DFT results

Calculations on Be2SeTe (space group I-42d) with GGA-PBEsol yield a compression modulus of 69 GPa. Calculations on tetragonal Ag5ZnSb (space group No. 123) with PET-OMat-S (machine-learned potential) yield a compression modulus of 71 GPa. Calculations on hexagonal FrCsMn2Br6 (space group No. 187) with r²SCAN (remark: not the ground state) yield a compression modulus of 15 GPa. Calculations on monoclinic KAgF5 (space group No. 12) with GGA-PBEsol yield a compression modulus of 18 GPa. With GGA-PBEsol, we obtain for orthorhombic Ag2CuAl2 (space group No. 44) a compression modulus of 115 GPa. Calculations on tetragonal ScTi2PtN (space group No. 140) with GGA-PBEsol yield a compression modulus of 190 GPa. With GGA-PBEsol, we obtain for La3Rh9B2Ge (space group P-3m1) a compression modulus of 166 GPa. With SevenNet-l3i5 (machine-learned potential), we obtain for orthorhombic MgNiIn (space group No. 62) a compression modulus of 67 GPa. With PET-MAD-S 1.6 (machine-learned potential), we obtain for triclinic MgGaAlSe2TeS (space group No. 1) a compression modulus of 37 GPa. With GGA-PBEsol, we obtain for W4C3Si (space group P63/mmc) a compression modulus of 284 GPa. Calculations on Rh5Ni (space group P4/mmm) with SevenNet-l3i5 (machine-learned potential) yield a compression modulus of 246 GPa. Calculations on tetragonal Sr4SbTe2Cl (space group No. 139) with GGA-PBEsol yield a compression modulus of 32 GPa. With PET-OMAD-S (machine-learned potential), we obtain for cubic AgInBi (space group No. 216) a compression modulus of 56 GPa. With HSE12, we obtain for HfW3N2 (space group P4mm) a compression modulus of 333 GPa. With PET-OMAD-S (machine-learned potential), we obtain for tetragonal Sc2PdSi2 (space group No. 127) a compression modulus of 114 GPa. Calculations on rhombohedral Co3PtPd (space group No. 160) with GGA-PBEsol yield a compression modulus of 236 GPa. Calculations on orthorhombic CsAuZnSe2 (space group No. 67) with GGA-PBEsol yield a compression modulus of 23 GPa. With MACE-MPA-0+D3(BJ) (machine-learned potential), we obtain for tetragonal AgZnAsO4 (space group No. 82) a compression modulus of 47 GPa. With GGA-PBEsol, we obtain for monoclinic BaZnIn (space group No. 12) a compression modulus of 31 GPa. Calculations on MgHg4Se5 (space group I-4m2) with GGA-PBEsol yield a compression modulus of 50 GPa. With PET-OMat-S (machine-learned potential), we obtain for MgCo2O3 (space group Immm) (remark: not the ground state) a compression modulus of 154 GPa. With MACE-MPA-0 (machine-learned potential), we obtain for CoNiAl12 (space group P-1) a compression modulus of 92 GPa. With GGA-PBEsol, we obtain for tetragonal LaCu2P2 (space group No. 129) a compression modulus of 119 GPa. With PET-OMat-S (machine-learned potential), we obtain for monoclinic Ba4Co3NiGa8 (space group No. 8) a compression modulus of 51 GPa. With PET-OMat-S (machine-learned potential), we obtain for rhombohedral CoPtNi5 (space group No. 160) a compression modulus of 208 GPa. Calculations on tetragonal Cs4KAu5 (space group No. 123) with WC yield a compression modulus of 17 GPa. With MACE-MPA-0 (machine-learned potential), we obtain for rhombohedral Zr3O2 (space group No. 167) a compression modulus of 187 GPa. With GGA-PBEsol, we obtain for orthorhombic SrYAgSSe2 (space group No. 63) a compression modulus of 56 GPa. Calculations on tetragonal Ca5Zn4Ge (space group No. 123) with GGA-PBEsol yield a compression modulus of 40 GPa. With GGA-PBEsol, we obtain for tetragonal HfTa2N (space group No. 129) a compression modulus of 228 GPa. Calculations on tetragonal NbSiSe (space group No. 129) with rVV10 yield a compression modulus of 64 GPa. With PET-OMat-S (machine-learned potential), we obtain for orthorhombic RbKCdSi (space group No. 38) a compression modulus of 13 GPa.